First-principles data

1. hydroxyl-covered monoclinic HfO2(-111) with OH densities of 2.3 nm⁻² (terminal) and 2.3 nm⁻² (bridging), C atom (in C9H16HfN2; bonded to H, 2 C and Hf; one of 5 alike) of the adsorbed product of the step O-Hf(C5H5)(NMe2)2* + O → O-Hf(C5H5)(NMe2)(NMeCH2)* + OH (earlier: HfCp(NMe2)3 binds at O-H and loses NMe2 as HNMe2), surface coverage 0.76 nm⁻²: HSE06 ΔSCF on r²SCAN+rVV10 geometries (remark: not checked against measurements; the product may have lower forms) C 1s BE shift from gas-phase CpHf(NMe2)3 (reference atom: C bonded to H, 2 C and Hf) -0.31 eV
2. Si3N4(0001) (β phase, NH2: 6.0 nm⁻², NH: 6.0 nm⁻²), C atom (in C4H14HfN3; bonded to 3 H and N; one of 4 alike) of the adsorbed product of the step N-Hf(NMe2)3* + NH3 → N-Hf(NH2)(NMe2)2* + HNMe2 (earlier: Hf(NMe2)4 binds at N-H and loses NMe2 as HNMe2), surface coverage 0.67 nm⁻²: HSE06 ΔSCF on r²SCAN+rVV10 geometries (remark: not checked against measurements; the product may have lower forms) C 1s CLS referenced to C bonded to 3 H and N in free Hf(NMe2)4, average of 8 like atoms -1.75 eV
3. dried a-SiO2 slab with a free OH coverage of 1.4 nm⁻² and strained Si exposed at the surface, C atom (bonded to H, C and N; one of 2 alike) of intact adsorbed imidazole, surface coverage 0.69 nm⁻²: PBEsol ΔSCF on r²SCAN+rVV10 geometries (remark: not checked against measurements; one small patch, and a learned potential made the glass; the surface is metastable, as it has a lower form) core-level C 1s binding-energy shift (relative to C bonded to H, C and N in gaseous imidazole, a mean over 2 such atoms) 1.50 eV
4. hydroxylated α-Al2O3(0001) surface with 15.3 bridging OH groups per nm², C atom (in a molecule with no bond to the surface; bonded to N and 2 C; C-N 1.37 Å, C-C 1.40 to 1.41 Å) of intact adsorbed benzotriazole, surface coverage 0.73 nm⁻²: PBEsol ΔSCF on r²SCAN+rVV10 geometries (remark: not checked against measurements) core-level C 1s binding-energy shift (relative to C bonded to N and 2 C in gaseous benzotriazole, 1.38, 1.40 and 1.41 Å from its heavy neighbours) -1.15 eV